When Bi$_{\mathrm{Mo}}$ in wolframite-type MoMgO$_{4}$ (1 in 4) is calculated with r2SCAN+D3(BJ)-ATM, the substitution energy is 7.30 eV.
When a (10$\bar{1}$0)-oriented trigonal Ir$_{2}$LaMgGe$_{2}$ surface [P$\bar{3}$m1] (15.0 Å film) is calculated with r2SCAN, the work function is 4.52 eV.
We ran TASK on an atomically thin sheet of monoclinic Ga$_{2}$SeS [Pm] (1 layer) (remark: doubtful) and found that its hole mass (harmonic mean over directions) is 3.524 m_e.
We ran optB88-vdW on Hf$_{\mathrm{Sc}}$ (site 1 of 3) in trigonal ZrSc$_{3}$Ge$_{2}$C$_{2}$ [P3m1] (1 in 12) (remark: doubtful: it includes the strain energy of another functional's geometry) and found that its substitution energy is -0.35 eV.
We ran r2SCAN on the (110) surface of TiRhCu [I4mm] (6.7 Å film) and found that its calculated band gap is 0.00 eV.
We ran SOGGA on C substituting for Ge in SnGeSi6 [Amm2] (1 in 4) and found that its calculated gap between filled and empty levels is 0.000 eV.
We ran r2SCAN+SOC on a (110)-oriented cubic SnPdBa surface [P2$_{1}$3] (10.0 Å film) and found that its work function is 2.62 eV.
When hexagonal AlMgCa [P$\bar{6}$2m] is calculated with HSE06 (remark: doubtful), the density of states within about 0.2 eV of the Fermi level is 0.466 states/eV per atom.
When a (100)-oriented tetragonal BaLi$_{2}$SiTe$_{4}$ surface [I$\bar{4}$2m] (15.0 Å film) is calculated with r2SCAN, the ionization potential is 5.64 eV.
When a (110)-oriented tetragonal Ir$_{2}$TaTi surface [P4/mmm] (6.1 Å film) is calculated with r2SCAN+SOC, the density of states within about 0.2 eV of the Fermi level is 0.814 states/eV per atom.
When a (010)-oriented orthorhombic Mn$_{2}$PAs surface [Pmn2$_{1}$] (10.6 Å film) is calculated with r2SCAN (remark: doubtful: it includes the strain energy of another functional's geometry), the surface energy is 1.28 J/m2.
When the (100) surface of CsTlCu2Cl4 [I222] (7.4 Å film) is calculated with HSE06, the calculated smallest direct gap is 4.651 eV.
We ran optB88-vdW on monoclinic In$_{3}$Au$_{2}$CoNi$_{4}$ [Pm] and found that its density of states within about 0.4 eV of the Fermi level is 0.850 states/eV per atom, its spin polarisation near the Fermi level is -31.66 % and its largest spin moment on one atom is 1.560 μB.
When Ga substituting for Si in MgRuRhSi [F-43m] (1 in 8) is calculated with rev-vdW-DF2 (remark: doubtful: it includes the strain energy of another functional's geometry), the substitution energy is 0.61 eV.
When Zr$_{\mathrm{Ta}}$ in triple perovskite Ta$_{2}$CoBa$_{3}$O$_{9}$ (1 in 4) is calculated with PBEsol, the density of states within about 0.4 eV of the Fermi level is 0.260 states/eV per atom, the spin polarisation near the Fermi level is -88.29 %, the net spin moment of the cell is 7 μB and the largest spin moment on one atom is 2.781 μB.
We ran SevenNet-0 (machine-learned potential) on ThCr2Si2-type Co$_{2}$NdP$_{2}$ and found that its volume is 14.8 Å³/atom.
We ran PBEsol on As substituting for Te (6-fold site) in BaCaMnTe3 [Cmcm] (1 in 18) (remark: not the ground state) and found that its substitution energy is 0.93 eV.
When a (11$\bar{2}$0)-oriented trigonal Cu$_{2}$LaSrAs$_{2}$ surface [P$\bar{3}$m1] (8.3 Å film) is calculated with r2SCAN+SOC, the work function is 2.96 eV.
We ran WC on Ge$_{\mathrm{Si}}$ (next to 3 Hf and 6 Pt) in orthorhombic Pt$_{4}$HfScSi$_{2}$ [Amm2] (12.5% Ge) and found that its density of states within about 0.4 eV of the Fermi level is 0.344 states/eV per atom.
When P$_{\mathrm{Se}}$ in 2H-NbSe$_{2}$ [P6$_{3}$/mmc] (1 in 16) is calculated with LDA (remark: doubtful: it includes the strain energy of another functional's geometry), the substitution energy is 1.17 eV.
We ran PBEsol on Ga$_{\mathrm{Pb}}$ in orthorhombic PbO$_{2}$ [Pnma] (1 in 8) and found that its density of states within about 0.4 eV of the Fermi level is 0.698 states/eV per atom.
When orthorhombic BiSc$_{8}$Sb$_{3}$S$_{4}$ [Fmm2] is calculated with r2SCAN+SOC (remark: doubtful: it includes the strain energy of another functional's geometry), the formation energy is -1.52 eV/atom.
When a (100)-oriented orthorhombic Sr$_{3}$AsSb surface [Pmmn] (9.5 Å film) is calculated with mBEEF, the calculated smallest direct gap is 0.697 eV.
When Li$_{\mathrm{Si}}^{×}$ in orthorhombic Li$_{2}$SiO$_{3}$ [Cmc2$_{1}$] (36-atom cell, from the pure elements) is calculated with r2SCAN, the formation energy is 10.19 eV.
When Vac$_{\mathrm{Co}}^{×}$ in tetragonal GaCo$_{2}$Cr [P4/mmm] (32-atom cell, from the pure elements) is calculated with r2SCAN, the formation energy is 1.43 eV.
When In$_{\mathrm{Al}}^{×}$ in trigonal Al$_{3}$GaIn$_{2}$As$_{6}$ [P31m] (36-atom cell) is calculated with r2SCAN, the mean outward shift of the defect site's first shell of neighbours is 0.138 Å and the largest shift of a host atom is 0.141 Å.
We ran AM05 on Vac$_{\mathrm{Se}}^{×}$ (site 1 of 3) in monoclinic SnGe$_{4}$Se$_{3}$Te$_{2}$ [Cm] (30-atom cell, from the pure elements) (remark: doubtful: it includes the strain energy of another functional's geometry) and found that its formation energy is 2.23 eV.
When trigonal Zn$_{6}$IrCaBa [P3m1] is calculated with r2SCAN+SOC (remark: doubtful: the cell and its end members may not have kept one structure), the energy of mixing from Ca2IrZn6 and Ba2IrZn6 in the P-3m1 structure is 45.37 meV/atom.
When a (010)-oriented monoclinic HfLa$_{2}$CaO$_{6}$ surface [P2$_{1}$/c] (9.0 Å film) is calculated with r2SCAN, the ionization potential is 5.54 eV.
We ran r2SCAN+SOC on the (110) surface of BaInP [P4/nmm] (9.6 Å film) and found that its work function is 3.53 eV.
When cubic FeV$_{3}$ [Pm$\bar{3}$n] is calculated with HSE12s, the density of states within about 0.4 eV of the Fermi level is 0.558 states/eV per atom.
We ran rev-vdW-DF2 on triclinic V$_{3}$NbS$_{12}$ [P1] and found that its volume is 17.3 Å³/atom.